| formula | system | method | remark | result |
|---|---|---|---|---|
| gas-phase protolysis Ni(CH2CHCH2)Cp + N2H4 → Ni(NH2NH)Cp + CH3CHCH2 | - | PBE0-D3(BJ)//ωB97X-D3(BJ) | the same calculation in ωB97M-V missed its lab check on transition metals' reaction enthalpies | ΔrH(298 K) 27.5 kJ mol⁻¹ |
| gas-phase reaction Mo(CO)5 + Si(OH)(NH2)3 → MoH(OSi(NH2)3)(CO)5 | second reactant: a molecular model of a silanol on nitride; surface modeled: silicon nitride | PW6B95-D3(BJ)//ωB97X-D3(BJ) | not checked against measurements; the pair has a much lower bound form, so the molecule may stay on the site instead; the product's new H bridges the metal and a ligand's carbon | ΔrH(298 K) 35.4 kJ mol⁻¹ |
| gas-phase reaction Ir(EtCp)(cod) → Ir(cod) + EtCp | cod: 1,5-cyclooctadiene | r2SCAN-D4//PBE0-D3(BJ) | not checked against measurements | ΔrH(298 K) 447.7 kJ mol⁻¹ |
| gas-phase reaction SiH3(NEt2) + H2O → SiH2(NEt2)(OH) + H2 | - | PBE0-D3(BJ) | - | ΔH_rxn at 298 K -90.1 kJ mol⁻¹; ΔS(298 K, 1 bar) for the reaction -34 J/(mol K) |
| gas-phase reaction CF2CCHC(CF2)OH → CF2CCHC(CF2)O + H | - | ωB97M(2)//PBE0-D3(BJ) | - | ΔrH(298 K) 339.5 kJ mol⁻¹ |
| gas-phase reaction SeEt2 → SeHEt + C2H4 | - | CCSD(T)//PBE0-D3(BJ) | not checked against measurements | ΔH_rxn at 298 K 91.6 kJ mol⁻¹ |
| gas-phase reaction InH2(NiPr2) → InH + HNiPr2 | - | r2SCAN-D4//PBE0-D3(BJ) | not checked against measurements | ΔH_rxn at 298 K 26.2 kJ mol⁻¹ |
| the gas-phase reaction Hf(CH3O)(MeCp)2(CH3) + cyclo[NHSiH2NHSiH2] → Hf(NHSiH2NHSiH2OCH3)(MeCp)2(CH3) | second reactant: a molecular model of a silazane ring of two Si; surface modeled: silicon nitride | PW6B95-D3(BJ)//ωB97X-D3(BJ) | not checked against measurements; a structure keeps a stray imaginary mode | ΔrH(298 K) -98.4 kJ mol⁻¹ |
| gas-phase reaction SiF3CH3 → SiF3CH2 + H | - | r2SCAN+rVV10//PBE0-D3(BJ) | not checked against measurements | ΔrH(298 K) 413.1 kJ mol⁻¹ |
| gas-phase reaction P(tBu)3 → PH(tBu)2 + Me2C=CH2 | - | CCSD(T)//PBE0-D3(BJ) | not checked against measurements | ΔH_rxn at 298 K 39.3 kJ mol⁻¹ |
| the gas-phase reaction HfCl3(NHMe) → HfHCl3 + HN=CH2 | - | ωB97M-V//PBE0-D3(BJ) | not checked against measurements | ΔH_rxn at 298 K 233.1 kJ mol⁻¹; ΔG (298 K, 1 bar) 188 kJ mol⁻¹; ΔG (500 K, 1 bar) 156 kJ mol⁻¹; ΔG (700 K, 1 bar) 124 kJ mol⁻¹ |
| gas-phase reaction ZrEt4 + NH3 → ZrEt3(NH2) + C2H6 | - | ωB97M-V//PBE0-D3(BJ) | not checked against measurements | ΔH_rxn at 298 K -123.1 kJ mol⁻¹; ΔG (298 K, 1 bar) -124 kJ mol⁻¹; ΔG (500 K, 1 bar) -126 kJ mol⁻¹; ΔG (700 K, 1 bar) -128 kJ mol⁻¹ |